Simulation summary

crystal, symmetry, case, method, remark, result
exchange reaction ZrF4(g) + Al(C2H5)3(g) → Zr(C2H5)F3(g) + Al(C2H5)2F(g), -, -, ωB97M-V//ωB97X-D3(BJ), not checked against measurements, reaction enthalpy at 298 K 16.4 kJ/mol; Gibbs energy of reaction at 100 °C and 1 bar 3.5 kJ/mol; Gibbs energy of reaction at 200 °C and 1 bar 0.3 kJ/mol; Gibbs energy of reaction at 300 °C and 1 bar -2.9 kJ/mol; Gibbs energy of reaction at 400 °C and 1 bar -6.1 kJ/mol
theta-copper dialuminide, "I4/mcm, No. 140", Sc dopant on a Cu site, RPBE, not checked against measurements, relaxation volume 18.5 Å³; slope of the formation energy with tensile biaxial strain in the (001) plane -25 meV/%; slope of the formation energy with tensile strain under uniaxial stress along [100] -8 meV/%
zinc blende SiGe, -, "missing Ge atom, an ordered alloy, charge -1, spin 1/2, about Cs symmetry, nucleus: Si with 4 Ge at 2.40 to 2.43 Å, 7.52 Å from the atom with the most spin", DD-PBE0 on HSE06 geometries, "a lower, rearranged state exists; the state is in doubt; the ground state is unsure; the isotropic part lacks core polarization", isotropic ²⁹Si hyperfine coupling a -20.4 MHz; axial ²⁹Si hyperfine coupling b (A∥ = a + 2b) -4.21 MHz
polar Pca2₁ Hf0.5Zr0.5O2 containing Dy on 12.5% of cation sites together with compensating O-site vacancies on 3.12% of O sites, -, "fully relaxed Hf14Zr14Dy4O62 supercell, one special quasi-random structure", r2SCAN+rVV10, -, volume per cation site 34.26 Å³; mean polar displacement of the anions from their fluorite sites 0.237 Å
HZO, "Pc, No. 7", "Ti dopant on a Hf site, polar orthorhombic phase, Hf and Zr in alternate (001) planes, charge +2, spin 1, about C1 symmetry, nucleus: Ti with 7 O at 1.90 to 2.21 Å, part of the defect, 2.21 Å from the atom with the most spin", DD-PBE0 on HSE06 geometries, "transition-metal guests' couplings missed their lab check; a lower, rearranged state exists; much of the isotropic part may be the PAW potential's error; the orbital term is left out, and may be large", isotropic ⁴⁷Ti hyperfine coupling a 3.33 MHz
a-Si:H with 10 at.% H (H12Si108 model), -, "reaction Si-H + HF → Si-F + H2 of one molecule with one Si-H bond, at a 1.5 Å bond chosen as representative, where the Si under attack has one H neighbor at 1.50 Å and three Si at 2.35, 2.36 and 2.36 Å, and the leaving H is bound to 1 Si", r2SCAN+rVV10, "barely checked against measurements; a learned potential made the glass; probably about 0.2 eV too low, to judge by coupled cluster on molecules", activation barrier (from the molecule's lowest state beside the bond) 1.57 eV
OsH + H⁺ dissociation channel of isolated OsH2⁺, -, -, ωB97M-V//ωB97X-D3(BJ), not checked against measurements, dissociation energy at 0 K 7.84 eV
decomposition of surface-bound CH3CH(CH3)O to surface-bound CH3C(CH3)O and hydrogen adatom on Ni(111), -, -, rev-vdW-DF2, -, C-H distance in the transition state (breaking bond) 1.56 Å; magnitude of the transition state's imaginary frequency (rigid slab) 892 cm-1; net Bader charge on the adsorbate in the transition state -0.48 e; zero-point correction to the forward barrier -0.20 eV
MoO(OH)Cl2* + H* -> MoOCl2* + H2O* on Mo (110), -, -, optB88-vdW//rev-vdW-DF2, this method puts whole depositions too far uphill, reaction energy (each species adsorbed separately) 1.17 eV
hexagonal La2O3, P-3m1, "interstitial H, with the pure elements as reservoirs", HSE06 hybrid DFT, a lower state may be missing; not checked against measurements, formation energy with Fermi level in mid gap 0.01 eV; most stable charge with Fermi level in mid gap 1 e; formation energy with Fermi level at valence band top (charge +1) -2.63 eV
CO on Rh(111) in the presence of 6.0 nm⁻² of preadsorbed CO, -, cell cross-section 1.01 nm^2, rev-vdW-DF2, this method missed its lab check on clean surfaces, adsorption energy (negative if bound) -1.90 eV; change in adsorption energy from the clean surface (positive if weaker) 0.20 eV
gaseous i-Si4H10, -, name: isotetrasilane, PBE0-D3(BJ)//ωB97X-D3(BJ), not checked against measurements, adiabatic electron affinity 0.16 eV; anion vertical detachment energy 1.24 eV